## Ti atom at a Σ9 [1-10] asymmetric tilt boundary with (111)/(-1-15) boundary planes in fcc Cu, substituting for Cu 3.2 Å from the boundary plane, one solute atom per 1.00 nm²
DFT-r2SCAN results
remark: this method missed its lab check
segregation energy ΔE_seg from a bulk Cu substitutional site (negative if bound): -0.24 eV